First-principles data

At the HSE06 at r2SCAN's lattice level, B on Si's site next to P on Si's site in Si2N2O (Cmc21) (charge 0, C1 symmetry) shows a bond length P-O (at the defect) of 1.472 Å and a mean distance from B to 3 N neighbours (for the defect's B) of 1.486 Å.